Calculated properties

rhombohedral Al4C3 (space group R-3m), +5.4% shear strain between [0001] and [11-20] by DFT-PBEsol -> calculated smallest valence-to-conduction band gap at the same k-point 1.863 eV
HfVZn (space group P4/nmm) by DFT-HSE06 (remark: doubtful: it includes the strain energy of another functional's geometry) -> formation energy 0.04 eV atom⁻¹
Cu4IrPd3 (space group P4/mmm), using the IrPd3Zn4 cell parameters by DFT-r2SCAN -> mean nearest-neighbor separation 2.611 Å, first-shell ⟨d⟩ at the Cu site 2.725 Å
AsCuMn (space group P4/nmm), (001) in-plane biaxial strain of -2% by CHGNet 0.3.0 (machine-learned potential) (remark: not the ground state) -> E(ε) − E(0) 3.505 meV per atom, average in-plane stress (σxx + σyy)/2 (tensile > 0) -1.807 GPa
AgBrCaI2 (space group C2) by evGW0@r2SCAN -> calculated smallest valence-to-conduction band gap at the same k-point 4.777 eV
KLiMoO4 (space group I-4) by BEEF-vdW -> lowest zone-center optical phonon frequency (negative if imaginary) 72.17 cm⁻¹
Fr2WOCl5 (space group I4mm) by DFT-r2SCAN -> formation energy -1.82 eV atom⁻¹
BaSrCuAs2 (space group Cmc21) by DFT-PBEsol -> longest Ba–neighbour distance in the first coordination sphere 3.874 Å
TiVPd2Si4 (space group P4/mmm) by DFT-PBEsol -> calculated E_gap 0.00 eV
FeSi2 (space group Fm-3m), -1% biaxial strain in the (111) plane by DFT-HSE06 (remark: without LO-TO splitting) -> top zone-centre optical mode 339 cm⁻¹
TaNbCo6 (space group Fm-3m), +1% biaxial strain in the (110) plane by DFT-r2SCAN -> cell volume per atom 11.8 Å^3/atom
KSSe2Sn (space group P-1) by DFT (LDA) -> cell volume per atom 28.1 Å^3/atom
ordered NbW0.5Mo0.5C2 (space group Cm) by PET-OMat-S (machine-learned potential) -> formation energy -0.19 eV atom⁻¹
Ga5P3Sb2 (space group R3m), +2% biaxial strain in the (11-20) plane by DFT-HSE06 -> E(ε) − E(0) 9.469 meV per atom, average in-plane stress (σxx + σyy)/2 (tensile > 0) 3.101 GPa
Br6CdGaRb (space group P312) by r2SCAN-L (remark: doubtful) -> hole effective mass (harmonic mean over directions) 2.210 m0
ordered Lu2Se2.5S0.5 (space group Pm) by DFT-PBEsol (remark: without LO-TO splitting) -> top zone-centre optical mode 286 cm⁻¹
S7Se3Sn3Ti2 (space group P3m1), -1.5% [11-20] uniaxial strain by revPBE0 (remark: doubtful: the cells may differ in a second way, such as a distortion that only some of them made, so their differences needn't come from the stated change) -> calculated smallest valence-to-conduction band gap at the same k-point 1.597 eV
Al3Ti2Zn (space group P63/mmc), using the Sc2ZnAl3 cell parameters by DFT-PBEsol -> DOS within ~0.4 eV of EF 0.724 states/eV per atom
ordered Cd0.6Hg0.4S0.4Te0.6 (space group Imm2) by PET-MAD-S 1.6+D3(BJ) (machine-learned potential) (remark: without LO-TO splitting) -> top zone-centre optical mode 257 cm⁻¹
Cu2SiO3 (space group Cmc21), +1.6% biaxial strain in the (100) plane, other dimensions held by rVV10 (remark: without LO-TO splitting) -> top zone-centre optical mode 1052 cm⁻¹
Ba2MnO2P2Zn2 (space group I4/mmm) by DFT-PBEsol -> DOS within ~0.2 eV of EF 0.356 states/eV per atom, spin polarisation in the vicinity of the Fermi level -72.18 %, largest local spin magnetic moment μ_spin 3.724 Bohr magnetons
Ba2BiSb2 (space group Immm) by MACE-MPA-0 (machine-learned potential) (remark: without LO-TO splitting) -> top zone-centre optical mode 103 cm⁻¹
AgHfZn2 (space group F-43m) by DFT-PBEsol (remark: without LO-TO splitting) -> top zone-centre optical mode 172 cm⁻¹
Hg4At3Br5 (space group Cm) by r2SCAN+D4 (remark: doubtful: it includes the strain energy of another functional's geometry) -> mixing enthalpy with respect to Cmc21 HgAt2 and Cmc21 HgBr2 7.241 meV per atom